Computed values

Formula; Space group; Case; Theory; Density of states N(E) averaged over approximately EF ± 0.2 eV [states/eV per atom]
Mg2Au2Ag; P4/mbm; (100) surface, 11.2 Å film; r2SCAN meta-GGA; 0.341